L21 Co₂FeAl, Sn-for-Al substitution (SnAl), 1-in-8 replacement by DFT-LDA (remark: doubtful) → DOS near EF (about ±0.4 eV) 0.769 states/eV per atom, spin polarization ratio near the Fermi energy -42.77 %
Ca2Ir3PdGe4 [P-4m2], neutral B interstitial, 30-atom cell by hybrid DFT (HSE06) → DOS near EF (about ±0.4 eV) 0.379 states/eV per atom
ScNiNO [Pmmm], neutral H interstitial, 32-atom cell by vdW-DF2 → DOS near EF (about ±0.4 eV) 0.315 states/eV per atom, net spin magnetic moment per cell 0.068 Bohr magnetons, largest local magnetic moment (spin contribution) 1.145 Bohr magnetons
Ti₂InN MAX phase, Ca-for-In substitution (CaIn), 1-in-8 replacement by DFT (r2SCAN) → DOS near EF (about ±0.4 eV) 0.549 states/eV per atom
SrW4O12 [Im-3m], neutral W interstitial, 34-atom cell by DFT (PBEsol) (remark: doubtful: the cell's symmetry or starting geometry may have kept it from a lower structure) → DOS near EF (about ±0.4 eV) 0.334 states/eV per atom
Ni1 Sc1 Sn1 [P-62m], neutral Sn monovacancy (VSn), 27-atom supercell by HSEsol → DOS near EF (about ±0.4 eV) 0.352 states/eV per atom
Ir5 Ti1 [Cmmm], neutral Ir-on-Ti antisite (IrTi), 36-atom supercell by DFT (PBEsol) → DOS near EF (about ±0.4 eV) 0.838 states/eV per atom
Ag5 Al10 Cd1 [Cm], far configuration by SCAN+rVV10 → DOS near EF (about ±0.4 eV) 0.331 states/eV per atom
Au4CuInSn6 [R3] by r2SCAN+SOC → DOS near EF (about ±0.4 eV) 0.374 states/eV per atom
Ba3 O6 Ti2 [I4/mmm] by DFT (r2SCAN) → DOS near EF (about ±0.4 eV) 0.387 states/eV per atom
Ni1 V1 [Pnma] by r2SCAN+SOC → DOS near EF (about ±0.4 eV) 0.966 states/eV per atom
Mo₂GaC MAX phase [P6₃/mmc], In-for-Mo substitution (InMo), 1-in-16 replacement by DFT (r2SCAN) → DOS near EF (about ±0.4 eV) 0.545 states/eV per atom
Al6 Cu1 Ni2 Rh3 [C2/m] by r2SCAN+rVV10 → DOS near EF (about ±0.4 eV) 0.428 states/eV per atom
Mo1 Te8 Ti2 W1 [Pmm2], neutral interstitial Li atom (Liᵢ), 24-atom supercell by r2SCAN+rVV10 → DOS near EF (about ±0.4 eV) 0.533 states/eV per atom
Al5 Ga1 [P-6m2], In-for-Ga substitution (InGa), 1-in-4 replacement by DFT (r2SCAN) → DOS near EF (about ±0.4 eV) 0.354 states/eV per atom
SrLaIr2Ga2 [P-3m1] by hybrid DFT (HSE06) → DOS near EF (about ±0.4 eV) 0.493 states/eV per atom
Fe2Al3Si [Fd-3m], Ga substituting for Si, 1 in 4 by AM05 → DOS near EF (about ±0.4 eV) 0.609 states/eV per atom
Al6 Co1 Cu3 [P3m1] by WC → DOS near EF (about ±0.4 eV) 0.203 states/eV per atom
Au1 Cu1 Sn1 [F-43m], neutral Sn-on-Au antisite (SnAu), 24-atom supercell by hybrid DFT (HSE06) → DOS near EF (about ±0.4 eV) 0.313 states/eV per atom
Al2 Cu1 Pd1 [P4/mmm], neutral Al monovacancy (VAl), 32-atom supercell by hybrid DFT (HSE06) → DOS near EF (about ±0.4 eV) 0.210 states/eV per atom
Ti₂AlC MAX phase, Si-for-C substitution (SiC), 1-in-8 replacement by HSE03 → DOS near EF (about ±0.4 eV) 0.332 states/eV per atom
Mg2 Ni1 Pd1 [P4/mmm], Al-for-Mg substitution (AlMg), 1-in-16 replacement by DFT (r2SCAN) → DOS near EF (about ±0.4 eV) 0.375 states/eV per atom
Mn2IrRh2PtAl2 [P-4m2] by WC → DOS near EF (about ±0.4 eV) 0.384 states/eV per atom, spin polarization ratio near the Fermi energy 41.60 %, largest local magnetic moment (spin contribution) 3.543 Bohr magnetons
Al6 Cu1 Ru7 [P4/mmm], Ge-for-Al substitution (GeAl) (site 2 of 3), 16.7% Ge doping by DFT (PBEsol) → DOS near EF (about ±0.4 eV) 0.826 states/eV per atom